Simulation summary

| Compound | Theory | Remark | Rate per path of hopping in the easiest direction (25 °C) [s⁻¹] | Rate per path of hopping in the easiest direction (100 °C) [s⁻¹] | Rate per path of hopping in the easiest direction (250 °C) [s⁻¹] | Rate per path of hopping in the easiest direction (400 °C) [s⁻¹] |
|---|---|---|---|---|---|---|
| individual Mo adatom on Ru(0001) in the presence of 0.25 ML of coadsorbed S | transition-state theory on RPBE | not checked against measurements; the added element's arrangement is assumed; the prefactor is assumed, and may be tenfold off | 0.073 | 58 | 130000 | 9.5e+06 |
| single adatom of Ru on Co(0001) with one quarter of its top-layer sites taken by Zr | transition-state theory on r2SCAN+rVV10 with RPBE's prefactor | not checked against measurements; the added element's arrangement is assumed | 0.21 | 110 | 130000 | 6.4e+06 |
| isolated Ru atom adsorbed on W(110) covered by two pseudomorphic Pd overlayers | transition-state theory on RPBE with r2SCAN+rVV10's prefactor | not checked against measurements; the adatom is metastable, as it's lower once it enters or rearranges the surface; the added element's arrangement is assumed | 2.5 | 690 | 420000 | 1.4e+07 |
| silver adatom on graphene | transition-state theory on r2SCAN+rVV10 | this method missed its lab check on barriers; the prefactor is assumed, and may be tenfold off; only a scale, as the barrier is under 3 kT | 5.7e+12 | 7.3e+12 | 1e+13 | 1.4e+13 |